First-principles data

self-trapped holes (a peroxide at charge +2) in amorphous In-Ga-Zn oxide (In:Ga:Zn = 1:1:2), charge +2, as a peroxide ion, with O bonded to In at 2.11 Å, and O bonded to Ga at 1.94 Å, Zn at 2.05 Å, Zn at 2.21 Å
functional: DFT-r2SCAN
remark: a learned potential made the glass; the holes would rather be in the valence band
bond length d(O-O): 1.503 Å
largest harmonic vibrational wavenumber with only the defect atoms free to move: 840 1/cm
mean Bader atomic charge Q_B of the specified O atoms: -0.70 e

an interstitial O2 molecule in amorphous In-Ga-Zn oxide (In:Ga:Zn = 4:1:1), charge 0, as a triplet O2 molecule, with O bonded to no metal, and O bonded to no metal
functional: DFT-r2SCAN
remark: a learned potential made the glass
bond length d(O-O): 1.216 Å
largest harmonic vibrational wavenumber with only the defect atoms free to move: 1496 1/cm
mean Bader atomic charge Q_B of the specified O atoms: -0.07 e

interstitial O2 molecule in a-InGaO with In:Ga = 1:1, charge -2, as a peroxide ion, with O bonded to Ga at 2.04 Å, In at 2.13 Å, and O bonded to Ga at 1.96 Å, In at 2.24 Å
functional: DFT-r2SCAN
remark: a learned potential made the glass
bond length d(O-O): 1.462 Å
largest harmonic vibrational wavenumber with only the defect atoms free to move: 917 1/cm
mean Bader atomic charge Q_B of the specified O atoms: -0.70 e

(O2)_i in a-InGaZnO4, charge -2, as a peroxide ion, with O bonded to Zn at 2.00 Å, Ga at 2.01 Å, and O bonded to Ga at 2.12 Å, In at 2.33 Å, In at 2.38 Å
functional: DFT-r2SCAN
remark: a learned potential made the glass
bond length d(O-O): 1.469 Å
largest harmonic vibrational wavenumber with only the defect atoms free to move: 894 1/cm
mean Bader atomic charge Q_B of the specified O atoms: -0.72 e

interstitial O in non-crystalline In-Zn oxide of metal ratio In:Zn = 1:3, charge 0, as a peroxide ion, with O bonded to Zn at 2.12 Å, In at 2.16 Å, and O bonded to Zn at 1.99 Å, Zn at 2.04 Å, Zn at 2.13 Å
functional: DFT-r2SCAN
remark: a learned potential made the glass
bond length d(O-O): 1.502 Å
largest harmonic vibrational wavenumber with only the defect atoms free to move: 822 1/cm
mean Bader atomic charge Q_B of the specified O atoms: -0.71 e

(O2)_i in a-In2O3, charge -2, as a peroxide ion, with O bonded to In at 2.24 Å, In at 2.35 Å, In at 2.51 Å, and O bonded to In at 2.28 Å, In at 2.28 Å
functional: DFT-r2SCAN
remark: a learned potential made the glass
bond length d(O-O): 1.490 Å
largest harmonic vibrational wavenumber with only the defect atoms free to move: 847 1/cm
mean Bader atomic charge Q_B of the specified O atoms: -0.71 e

interstitial O2 molecule in a-InGaO with In:Ga = 3:1, charge -1, as a superoxide ion, with O bonded to In at 2.28 Å, In at 2.33 Å, and O bonded to In at 2.41 Å
functional: DFT-r2SCAN
remark: a learned potential made the glass
bond length d(O-O): 1.321 Å
largest harmonic vibrational wavenumber with only the defect atoms free to move: 1165 1/cm
mean Bader atomic charge Q_B of the specified O atoms: -0.41 e

an interstitial O2 molecule in amorphous In-Ga-Zn oxide (In:Ga:Zn = 2:1:3), charge -1, as a superoxide ion, with O bonded to Zn at 2.16 Å, In at 2.45 Å, and O bonded to Zn at 2.13 Å, In at 2.29 Å
functional: DFT-r2SCAN
remark: a learned potential made the glass
bond length d(O-O): 1.333 Å
largest harmonic vibrational wavenumber with only the defect atoms free to move: 1139 1/cm
mean Bader atomic charge Q_B of the specified O atoms: -0.42 e

an interstitial O2 molecule in amorphous In-Ga-Zn oxide (In:Ga:Zn = 1:3:2), charge -1, as a superoxide ion, with O bonded to Ga at 2.10 Å, and O bonded to no metal
functional: DFT-r2SCAN
remark: a learned potential made the glass
bond length d(O-O): 1.336 Å
largest harmonic vibrational wavenumber with only the defect atoms free to move: 1137 1/cm
mean Bader atomic charge Q_B of the specified O atoms: -0.42 e

interstitial O2 in amorphous InGaZnO_x (In:Ga:Zn = 1:4:1), charge 0, O2 molecule with spin multiplicity 3, neither oxygen atom bound to a metal
functional: DFT-r2SCAN
remark: a learned potential made the glass
bond length d(O-O): 1.204 Å
largest harmonic vibrational wavenumber with only the defect atoms free to move: 1609 1/cm
mean Bader atomic charge Q_B of the specified O atoms: -0.03 e

interstitial O2 molecule in a-InZnO with In:Zn = 1:5, charge -1, as a superoxide ion, with O bonded to Zn at 2.03 Å, and O bonded to In at 2.29 Å, In at 2.49 Å
functional: DFT-r2SCAN
remark: a learned potential made the glass
bond length d(O-O): 1.325 Å
largest harmonic vibrational wavenumber with only the defect atoms free to move: 1158 1/cm
mean Bader atomic charge Q_B of the specified O atoms: -0.41 e